Crystal, Space group, System, Theory, Remark, E_form [eV per atom], experiment
Ag3Ta, "P-6m2, No. 187", -, PET-OMat-S (machine-learned potential), -, 0.17, -
TiRuCoCu, Pmmm, -, PBEsol, -, -0.21, -
C18H14N2O2Te2, "P21/c, No. 14", -, rVV10, -, -0.07, -
GeLa2Sn2, "Cmcm, No. 63", -, MACE-MPA-0 (machine-learned potential), -, -0.68, -
CIN, Pmmn, -, PET-OMat-S+D3(BJ) (machine-learned potential), -, 0.34, "CIN (R3m): formation enthalpy 38.3 kcal/mol (298 K, alkaline hydrolysis calorimetry)"
Zr2NiSbP, P63/mmc, -, BLYP, doubtful: it includes the strain energy of another functional's geometry, -0.78, -
AlAuCuGa, "F-43m, No. 216", -, PBEsol, -, -0.09, -
MnMoO4 (manganese(II) molybdate), "C2/c, No. 15", -, HSE06, not the ground state; doubtful: it includes the strain energy of another functional's geometry, -1.94, "MnMoO4 (monoclinic, C2/m): formation enthalpy -1191.6 kJ/mol (298 K)"
Ge2SSeY4, "R3m, No. 160", -, SevenNet-0 (machine-learned potential), -, -1.38, -
SrPtBr6, R-3m, -, rVV10, -, -1.21, -
CaCo5, P6/mmm, -, r2SCAN, doubtful: it includes the strain energy of another functional's geometry, 0.08, -
Pt4Rh, "I4/m, No. 87", -, RPA@PBEsol, doubtful: it includes the strain energy of another functional's geometry, -0.03, -
BiInS2, "C2/m, No. 12", -, SevenNet-0 (machine-learned potential), -, -0.42, -
AsAuKRb, "P21/m, No. 11", -, HSE06, -, -0.55, -
F3H, "P21/m, No. 11", -, rev-vdW-DF2, -, -0.75, -
BiS (bismuth monosulfide), "P-3m1, No. 164", -, MACE-MPA-0 (machine-learned potential), doubtful: it includes the strain energy of another functional's geometry, -0.29, -
Ag2Mn3, "I4/mmm, No. 139", -, PET-OMat-S (machine-learned potential), -, 0.17, -
MnSbSrZn, "P4/nmm, No. 129", -, MACE-MPA-0 (machine-learned potential), not the ground state; doubtful: it relaxed to a cell whose proportions differ from the given one's by over 8%, -0.19, -
simple cubic barium bismuth oxide, -, -, MACE-MPA-0 (machine-learned potential), -, -1.96, -
Se8SnVW2, "P3m1, No. 156", -, LDA, doubtful: it includes the strain energy of another functional's geometry, -0.32, -
Ti4MnAu3, P4/mmm, -, r2SCAN, -, -0.39, -
AgIn3Sb2Te2, "P-4m2, No. 115", -, vdW-DF-C09, -, -0.09, -
HfPt2, "I4/mmm, No. 139", -, PBEsol, -, -1.04, -
Mg4Na3Y, "P4/mmm, No. 123", -, PBEsol, -, 0.08, -
Ti2SiGe3, C2, -, PBEsol, -, -0.55, -
Ga4PAsSb2, Amm2, -, TM, doubtful: the cell isn't fully relaxed, -0.16, -
InSbSe3, "Cc, No. 9", -, r2SCAN, doubtful: it includes the strain energy of another functional's geometry, -0.40, -
Cu2GeTe4Zn, "Aem2, No. 39", -, MACE-MPA-0 (machine-learned potential), -, -0.17, -
MnO4, "P2/m, No. 10", ferromagnetic, RPA@r2SCAN, doubtful: it includes the strain energy of another functional's geometry, -0.67, -
InB4P3Sb2, R3m, -, LDA, doubtful: it includes the strain energy of another functional's geometry, 0.17, -
ScZrP2, R-3m, -, HSE06, doubtful: it includes the strain energy of another functional's geometry, -1.62, -
Hf3NSb, "Pm-3m, No. 221", -, PET-OMat-S (machine-learned potential), -, -0.68, -